First-principles data

ScInS2 in R-3m, electrons | r2SCAN + SOC (remark: The undoped crystal's own electrons and holes change the coefficient by 10 μV/K or more up to 10¹⁸ per cm³ at 600 K and up to 10¹⁹ at 900 K, and the second set's often at heavier doping and lower temperature too. Those values, of which some even have their sign reversed, hang on the gap, and on giving electrons and holes the same relaxation time. r2SCAN usually makes a gap too narrow. HSE06 gives these bands a gap of 0.82 eV) | thermopower S with 1e+18 carriers/cm³ at room temperature: -576 uV/K | thermopower S with 1e+19 carriers/cm³ at room temperature: -379 uV/K | thermopower S with 1e+20 carriers/cm³ at room temperature: -190 uV/K | thermopower S with 1e+21 carriers/cm³ at room temperature: -65 uV/K
BaZn2Si2O7 in Cmcm, n-type conduction | r2SCAN + SOC | thermopower S with 1e+18 carriers/cm³ at room temperature: -383 uV/K | thermopower S with 1e+19 carriers/cm³ at room temperature: -194 uV/K | thermopower S with 1e+20 carriers/cm³ at room temperature: -59 uV/K
Li6TeO6 in R-3, hole-type charge carriers | r2SCAN + SOC (remark: The holes are so heavy that they may hop rather than move in bands, which the calculation assumes) | thermopower S with 1e+18 carriers/cm³ at room temperature: 829 uV/K | thermopower S with 1e+19 carriers/cm³ at room temperature: 630 uV/K | thermopower S with 1e+20 carriers/cm³ at room temperature: 432 uV/K | thermopower S with 1e+21 carriers/cm³ at room temperature: 231 uV/K
Ba4Ta2WO12 in R3m, n-type conduction | HSE06 + SOC | thermopower S with 1e+18 carriers/cm³ at room temperature: -557 uV/K | thermopower S with 1e+19 carriers/cm³ at room temperature: -359 uV/K | thermopower S with 1e+20 carriers/cm³ at room temperature: -168 uV/K | thermopower S with 1e+21 carriers/cm³ at room temperature: -48 uV/K
Li2CdSiO4 in Pmn21, hole-type charge carriers | r2SCAN + SOC | thermopower S with 1e+18 carriers/cm³ at room temperature: 736 uV/K | thermopower S with 1e+19 carriers/cm³ at room temperature: 538 uV/K | thermopower S with 1e+20 carriers/cm³ at room temperature: 341 uV/K | thermopower S with 1e+21 carriers/cm³ at room temperature: 161 uV/K
tetragonal scheelite BiVO4, n-type conduction | HSE06 + SOC | thermopower S with 1e+18 carriers/cm³ at room temperature: -682 uV/K | thermopower S with 1e+19 carriers/cm³ at room temperature: -484 uV/K | thermopower S with 1e+20 carriers/cm³ at room temperature: -288 uV/K | thermopower S with 1e+21 carriers/cm³ at room temperature: -106 uV/K
AgMg2InSe4 in I-42m, electrons | HSE06 + SOC | thermopower S with 1e+18 carriers/cm³ at room temperature: -272 uV/K | thermopower S with 1e+19 carriers/cm³ at room temperature: -106 uV/K | thermopower S with 1e+20 carriers/cm³ at room temperature: -28 uV/K
Cs2NaAsO4 in P21/m, hole-type charge carriers | HSE06 + SOC (remark: The holes are so heavy that they may hop rather than move in bands, which the calculation assumes) | thermopower S with 1e+18 carriers/cm³ at room temperature: 762 uV/K | thermopower S with 1e+19 carriers/cm³ at room temperature: 563 uV/K | thermopower S with 1e+20 carriers/cm³ at room temperature: 366 uV/K | thermopower S with 1e+21 carriers/cm³ at room temperature: 180 uV/K
Mg2Cd3Se5 in I-4m2, holes | HSE06 + SOC | thermopower S with 1e+18 carriers/cm³ at room temperature: 508 uV/K | thermopower S with 1e+19 carriers/cm³ at room temperature: 317 uV/K | thermopower S with 1e+20 carriers/cm³ at room temperature: 154 uV/K | thermopower S with 1e+21 carriers/cm³ at room temperature: 48 uV/K
TlSe-type InGaTe2, n-type conduction | HSE06 + SOC | thermopower S with 1e+18 carriers/cm³ at room temperature: 48 uV/K | thermopower S with 1e+19 carriers/cm³ at room temperature: -81 uV/K | thermopower S with 1e+20 carriers/cm³ at room temperature: -86 uV/K | thermopower S with 1e+21 carriers/cm³ at room temperature: -22 uV/K
BiSiTe3 in R-3, n-type conduction | HSE06 + SOC | thermopower S with 1e+18 carriers/cm³ at room temperature: -264 uV/K | thermopower S with 1e+19 carriers/cm³ at room temperature: -114 uV/K | thermopower S with 1e+20 carriers/cm³ at room temperature: -55 uV/K
PbTe2 in Pa-3, n-type conduction | HSE06 + SOC | thermopower S with 1e+18 carriers/cm³ at room temperature: -106 uV/K | thermopower S with 1e+19 carriers/cm³ at room temperature: -112 uV/K | thermopower S with 1e+20 carriers/cm³ at room temperature: -147 uV/K | thermopower S with 1e+21 carriers/cm³ at room temperature: -77 uV/K
hexagonal ZrO, n-type conduction | r2SCAN + SOC (remark: The undoped crystal's own electrons and holes change the coefficient by 10 μV/K or more up to 10²⁰ per cm³ at 300 K, up to 10²⁰ at 600 K and up to 10²⁰ at 900 K, and the second set's often at heavier doping and lower temperature too. Those values, of which some even have their sign reversed, hang on the overlap, and on giving electrons and holes the same relaxation time. r2SCAN can close a real gap. HSE06 gives these bands no gap) | thermopower S with 1e+18 carriers/cm³ at room temperature: 9 uV/K | thermopower S with 1e+19 carriers/cm³ at room temperature: 8 uV/K | thermopower S with 1e+20 carriers/cm³ at room temperature: -13 uV/K | thermopower S with 1e+21 carriers/cm³ at room temperature: -47 uV/K
Ag2VO2(PO4) in C2/m, n-type conduction | HSE06 + SOC | thermopower S with 1e+18 carriers/cm³ at room temperature: -758 uV/K | thermopower S with 1e+19 carriers/cm³ at room temperature: -560 uV/K | thermopower S with 1e+20 carriers/cm³ at room temperature: -360 uV/K | thermopower S with 1e+21 carriers/cm³ at room temperature: -155 uV/K
AlTi4N3 in P63/mmc, electrons | HSE06 + SOC | thermopower S with 1e+18 carriers/cm³ at room temperature: 4 uV/K | thermopower S with 1e+19 carriers/cm³ at room temperature: 4 uV/K | thermopower S with 1e+20 carriers/cm³ at room temperature: 2 uV/K | thermopower S with 1e+21 carriers/cm³ at room temperature: -31 uV/K
BaYAuSe3 in Cmcm, hole-type charge carriers | r2SCAN + SOC | thermopower S with 1e+18 carriers/cm³ at room temperature: 427 uV/K | thermopower S with 1e+19 carriers/cm³ at room temperature: 237 uV/K | thermopower S with 1e+20 carriers/cm³ at room temperature: 95 uV/K | thermopower S with 1e+21 carriers/cm³ at room temperature: 40 uV/K
KNaMoO2F4 in P4/nmm, electrons | HSE06 + SOC (remark: The electrons are so heavy that they may hop rather than move in bands, which the calculation assumes) | thermopower S with 1e+18 carriers/cm³ at room temperature: -778 uV/K | thermopower S with 1e+19 carriers/cm³ at room temperature: -579 uV/K | thermopower S with 1e+20 carriers/cm³ at room temperature: -381 uV/K | thermopower S with 1e+21 carriers/cm³ at room temperature: -182 uV/K
SbO(PO4) in C2/c, hole-type charge carriers | r2SCAN + SOC | thermopower S with 1e+18 carriers/cm³ at room temperature: 736 uV/K | thermopower S with 1e+19 carriers/cm³ at room temperature: 538 uV/K | thermopower S with 1e+20 carriers/cm³ at room temperature: 343 uV/K | thermopower S with 1e+21 carriers/cm³ at room temperature: 162 uV/K
LaAgOTe in P4/nmm, hole-type charge carriers | r2SCAN + SOC | thermopower S with 1e+18 carriers/cm³ at room temperature: 411 uV/K | thermopower S with 1e+19 carriers/cm³ at room temperature: 222 uV/K | thermopower S with 1e+20 carriers/cm³ at room temperature: 90 uV/K | thermopower S with 1e+21 carriers/cm³ at room temperature: 34 uV/K
C4H5LiO6 in P21, hole-type charge carriers | r2SCAN + SOC (remark: The holes are so heavy that they may hop rather than move in bands, which the calculation assumes) | thermopower S with 1e+18 carriers/cm³ at room temperature: 802 uV/K | thermopower S with 1e+19 carriers/cm³ at room temperature: 603 uV/K | thermopower S with 1e+20 carriers/cm³ at room temperature: 405 uV/K | thermopower S with 1e+21 carriers/cm³ at room temperature: 207 uV/K
Ca2SnTe3 in Immm, hole-type charge carriers | r2SCAN + SOC (remark: The undoped crystal's own electrons and holes change the coefficient by 10 μV/K or more up to 10¹⁸ per cm³ at 900 K, and the second set's often at heavier doping and lower temperature too. Those values hang on the gap, and on giving electrons and holes the same relaxation time. r2SCAN usually makes a gap too narrow. HSE06 gives these bands a gap of 1.51 eV) | thermopower S with 1e+18 carriers/cm³ at room temperature: 581 uV/K | thermopower S with 1e+19 carriers/cm³ at room temperature: 385 uV/K | thermopower S with 1e+20 carriers/cm³ at room temperature: 208 uV/K | thermopower S with 1e+21 carriers/cm³ at room temperature: 38 uV/K
BaMgZn2F8 in P-1, n-type conduction | r2SCAN + SOC | thermopower S with 1e+18 carriers/cm³ at room temperature: -418 uV/K | thermopower S with 1e+19 carriers/cm³ at room temperature: -226 uV/K | thermopower S with 1e+20 carriers/cm³ at room temperature: -75 uV/K
Ag2CdSiSe3S in Cm, n-type conduction | r2SCAN + SOC | thermopower S with 1e+18 carriers/cm³ at room temperature: -256 uV/K | thermopower S with 1e+19 carriers/cm³ at room temperature: -96 uV/K | thermopower S with 1e+20 carriers/cm³ at room temperature: -27 uV/K
Cs3TbF6 in Fm-3m, holes | DFT-HSE06 | thermopower S with 1e+18 carriers/cm³ at room temperature: 826 uV/K | thermopower S with 1e+19 carriers/cm³ at room temperature: 628 uV/K | thermopower S with 1e+20 carriers/cm³ at room temperature: 429 uV/K | thermopower S with 1e+21 carriers/cm³ at room temperature: 228 uV/K
YScO3 in Pnma, hole-type charge carriers | HSE06 + SOC | thermopower S with 1e+18 carriers/cm³ at room temperature: 568 uV/K | thermopower S with 1e+19 carriers/cm³ at room temperature: 372 uV/K | thermopower S with 1e+20 carriers/cm³ at room temperature: 189 uV/K | thermopower S with 1e+21 carriers/cm³ at room temperature: 74 uV/K
Sr2Bi3 in Pnna, hole-type charge carriers | HSE06 + SOC | thermopower S with 1e+18 carriers/cm³ at room temperature: -6 uV/K | thermopower S with 1e+19 carriers/cm³ at room temperature: -6 uV/K | thermopower S with 1e+20 carriers/cm³ at room temperature: -6 uV/K | thermopower S with 1e+21 carriers/cm³ at room temperature: -3 uV/K
SrGe2O5 in P-1, n-type conduction | HSE06 + SOC | thermopower S with 1e+18 carriers/cm³ at room temperature: -357 uV/K | thermopower S with 1e+19 carriers/cm³ at room temperature: -172 uV/K | thermopower S with 1e+20 carriers/cm³ at room temperature: -49 uV/K
Al2SiO4F2 in Pnma, holes | HSE06 + SOC | thermopower S with 1e+18 carriers/cm³ at room temperature: 638 uV/K | thermopower S with 1e+19 carriers/cm³ at room temperature: 441 uV/K | thermopower S with 1e+20 carriers/cm³ at room temperature: 247 uV/K | thermopower S with 1e+21 carriers/cm³ at room temperature: 88 uV/K
AsSeS in C2/m, n-type conduction | HSE06 + SOC | thermopower S with 1e+18 carriers/cm³ at room temperature: -416 uV/K | thermopower S with 1e+19 carriers/cm³ at room temperature: -225 uV/K | thermopower S with 1e+20 carriers/cm³ at room temperature: -79 uV/K | thermopower S with 1e+21 carriers/cm³ at room temperature: -30 uV/K
NaCl-type RbI, n-type conduction | HSE06 + SOC | thermopower S with 1e+18 carriers/cm³ at room temperature: -353 uV/K | thermopower S with 1e+19 carriers/cm³ at room temperature: -168 uV/K | thermopower S with 1e+20 carriers/cm³ at room temperature: -47 uV/K
HoNbO4 in C2/c, electrons | r2SCAN + SOC | thermopower S with 1e+18 carriers/cm³ at room temperature: -662 uV/K | thermopower S with 1e+19 carriers/cm³ at room temperature: -464 uV/K | thermopower S with 1e+20 carriers/cm³ at room temperature: -272 uV/K | thermopower S with 1e+21 carriers/cm³ at room temperature: -119 uV/K
PbZr3O4F6 in Fm-3m, n-type conduction | HSE06 + SOC | thermopower S with 1e+18 carriers/cm³ at room temperature: -647 uV/K | thermopower S with 1e+19 carriers/cm³ at room temperature: -449 uV/K | thermopower S with 1e+20 carriers/cm³ at room temperature: -256 uV/K | thermopower S with 1e+21 carriers/cm³ at room temperature: -81 uV/K